Computed values

Within MACE-MPA-0+D3(BJ) (machine-learned potential), α-cristobalite silica (space group No. 92) (uniaxial strain ∥ [001]: -1.5%) is found to have a strain energy of 0.510 meV/atom and a uniaxial stress (tension positive) of -0.770 GPa. Within MACE-MPA-0 (machine-learned potential), monoclinic Sn₃GeSi₂N₈ (space group No. 6) (+2% biaxial strain parallel to (100), zero out-of-plane strain) is found to have a strain energy of 9.150 meV/atom and an avg. in-plane stress (+ = tension) of 5.216 GPa. monoclinic In₂GaSe₂S (space group No. 8) (biaxial ε_∥ = +0.8%, (100) plane) was studied in PBE+D3(BJ), where its strain energy equals 0.414 meV/atom and its avg. in-plane stress (+ = tension) equals 0.451 GPa. Within DFT-PBE, CuAu-ordered GaAlAs₂ (space group No. 115) (+2% biaxial strain parallel to (001), zero out-of-plane strain) is found to have a strain energy of 8.060 meV/atom and an avg. in-plane stress (+ = tension) of 2.694 GPa. orthorhombic SiGe₃O₈ (space group No. 71) (biaxial ε_∥ = -1%, (001) plane) was studied in PET-OMat-S (machine-learned potential), where its strain energy equals 3.911 meV/atom and its avg. in-plane stress (+ = tension) equals -6.827 GPa. Within PET-OMAD-S (machine-learned potential), a sheet of Pt₂SSe₃ (isotropic in-plane strain of -1%) is found to have a strain energy of 1.884 meV/atom and an average in-plane stress σ_2D (+ tensile, − compressive) of -0.789 N/m. Within PET-OMat-S (machine-learned potential), rhombohedral Mn₃PtN (space group No. 166) (biaxial ε_∥ = +2%, (10-10) plane) is found to have a strain energy of 9.663 meV/atom and an avg. in-plane stress (+ = tension) of 6.021 GPa. Within PBEsol+D3(BJ), rhombohedral CuAlSSe (space group No. 160) (biaxial ε_∥ = -2.25%, (11-20) plane) is found to have a strain energy of 7.476 meV/atom and an avg. in-plane stress (+ = tension) of -2.609 GPa.